First-principles data

Q: What does HISS give for an O vacancy with 2 N in place of 2 O beside it near the interface of amorphous Al$_{2}$O$_{3}$ on amorphous InGaZnO$_{4}$ (in the amorphous Al$_{2}$O$_{3}$, 0.4 Å away from interface 2) (remark: one site in one model; shallow levels aren't counted; involves a charge at which two N have bonded as N2 or its anion; the defect moves or rebonds away from this site; includes a wider rearrangement of the stack)?
A: The stable charge state at the VBM of amorphous InGaZnO$_{4}$ is 6 e.

Task: estimate the r2SCAN result for Sn (space group I41/amd) (white-tin-type structure, in tension along [110], other stresses relaxed).
Answer: lateral strain in the [001] direction at 1% elongation -0.3 %, lateral strain in the [001] direction at 2.5% elongation -0.7 %, lateral strain in the [001] direction at 5% elongation -1.3 %, lateral strain in the [001] direction at 7.5% elongation -1.8 %, lateral strain in the [001] direction at 10% elongation -2.3 % and lateral strain in the [001] direction at 12.5% elongation -2.7 %

Q: What does HSE06-D3(BJ)//r²SCAN+rVV10 give for the reaction O-VCl3* + H2O + H2O → O-VCl2(OH)* + HCl + H2O (co-reactant's ligand exchange; following O-H* + VCl4 → O-VCl3* + HCl; the grafted V is bonded to one O and one OH of the surface) on alpha-cristobalite SiO$_{2}$ (101) surface, single silanol coverage 4.9 /nm² (surface cell area 1.63 nm²) (remark: r2SCAN+rVV10 missed its lab check on barriers)?
A: The E$_{a}$ (relative to the adsorbed state) is 0.94 eV, the transition-state energy relative to the separated reactants is -0.65 eV, the reverse barrier from the adsorbed products is 0.03 eV and the E$_{a}$,overall incl. desorption (largest energy increase from any state to a later one) is 1.65 eV.

Q: What does r2SCAN give for Ni at the Σ9 symmetric tilt GB in fcc Cu with boundary plane (114) and tilt axis [1$\bar{1}$0] (0.92 solutes per nm² of boundary) (remark: this method missed its lab check; a lower structure may exist; the solute's site lies off the boundary plane)?
A: The strongest-binding-site segregation energy, relative to the most stable site in bulk Cu (negative if bound) is 0.01 eV.

Q: What does HSE06-D3(BJ)//r²SCAN+rVV10 give for the ligand transfer O* + MoF6 → O-MoF5* + F*, which hands F to a top Ti atom (originally bonded to 5 O) on bare anatase TiO2(101) (1.55 nm² cell) (remark: not checked against measurements; a barrierless path may exist; a lower path may exist)?
A: The activation energy E$_{a}$, referenced to the adsorbed state is 0.23 eV, the transition-state energy relative to the separated reactants is -0.37 eV, the activation barrier in the reverse direction is 1.89 eV and the effective barrier, defined as the largest rise from any state to a later state is 0.23 eV.

Task: estimate the r²SCAN+rVV10//rev-vdW-DF2 result for the reaction Ti(NH3)CpCl* → Ti(NH3)(Cp)* + Cl* on N/Ti-terminated TiN(100) (remark: the same calculation in rev-vdW-DF2 missed its lab check; the top lies below the separated reactants or products).
Answer: E$_{TS}$ − E$_{IS}$, with the adsorbed reactant as initial state 0.75 eV

Q: What does LAK on r²SCAN geometries give for an O atom (bonded to 2 In and 1 Zn; 3.68 Å from the defect) at an O vacancy holding one H (charge +1; as H on metal; the missing O was bonded to 3 In and 1 Zn; nearest metals Zn at 2.0 Å, In at 2.3 Å, In at 2.4 Å, In at 2.8 Å and In at 2.8 Å) in amorphous indium gallium zinc oxide with an atomic ratio of In:Ga:Zn = 5:1:6 (remark: such values missed their lab check; a learned potential made the glass)?
A: The NQCC C_Q for ¹⁷O is 5.11 MHz.

Q: What does rev-vdW-DF2 give for the reaction Ru(CH2CHCHCH2)(PhEt)* + O* → Ru(cyclo[C(CHCH3)CHCHCHCHCH])(CH2CHCHCH2)* + OH* on Ru(0001) precovered with 7.5 O per nm² (1.59 nm² cell, PhEt: ethylbenzene) (remark: the barrier may be far too high, as the path may not begin at the reactant's lowest pose; the barrier may be too low, as DFT didn't follow the whole path)?
A: The carbon-hydrogen distance in the activated complex (bond being broken) is 1.39 Å, the d$_{TS}$(H-O), forming bond is 1.24 Å, the TS imaginary mode frequency with a frozen slab (absolute value) is 1254 cm^-1, the net atomic Bader charges summed over the adsorbate in the transition state is -0.29 e and the ZPE correction to the forward barrier is -0.08 eV.

Task: estimate the rev-vdW-DF2 result for the reaction Cu(CH3)* → Cu* + CH3* on Al/Cu-terminated θ-CuAl2(101) (remark: this method puts whole depositions too far uphill).
Answer: reaction energy for separately adsorbed reactants and products -0.26 eV

Task: estimate the ωB97M-V/SMD//B3LYP-D4 result for the aqueous Cd(OH)(H$_{2}$O)$_{2}$-SH + HBr reaction (Cd–S cleavage, CdS cluster model) (1 M pre-complexed etchant, +3 explicit H2O, new metal-ligand bond forms first) (remark: this method missed its lab check; the metal has fewer neighbors than in many solids, so may react far more easily than its film; the metal may hold too few waters; ωB97M-V's barriers on metals are below measured ones).
Answer: Gibbs free energy barrier at 25 °C (largest rise from the reactants or any preceding minimum) 54.3 kJ mol⁻¹ and common logarithm of the transition-state theory (TST) rate per bond per second with 1 molar pre-associated etchant at 25 °C 3.3

Q: What does r²SCAN+rVV10 give for the reconstructed clean β-Si$_{3}$N$_{4}$(0001) surface after replacement of 1.3 N atoms per nm² with 3 F each (surface unit cell of 1.50 nm²) (remark: a rebuilt layer, which a real surface needn't reach)?
A: The number of severed backbonds in the slab cell is 5.

Task: estimate the r²SCAN+rVV10 result for the etch step (*C)3Si• + SF4(g) → (*C)3SiF + SF3(g) (the dangling bond taking F from SF4) on 4H-SiC(0001), with one H on each top Si atom (0.98 nm² cell) (remark: this method missed its lab check on barriers; on the hexagonally stacked one of this polytype's two terraces; semilocal DFT tends to lower or remove radicals' barriers).
Answer: forward barrier from the adsorbed state 0.51 eV, transition-state energy relative to the separated reactants 0.16 eV, reverse barrier from the adsorbed products 2.96 eV and effective activation energy E$_{a}$,eff (largest rise from any state to any subsequent state, desorption included) 0.51 eV